Bi₂OF₄ (space group P-1, triclinic), (010) facet by r2SCAN+rVV10 => surface energy 0.42 J/m²
Gd₂GeO₅ (space group P2₁/c, monoclinic), (20-1) facet by r2SCAN (remark: perhaps lowered by a distortion) => surface energy 0.85 J/m²
KTaSi₂O₇ (space group P4bm, tetragonal), (112) facet by r2SCAN (remark: may be polar) => surface energy 1.36 J/m²
BaCu₄Al₄ (space group I4/mmm, tetragonal), (100) facet by r2SCAN => surface energy 0.93 J/m²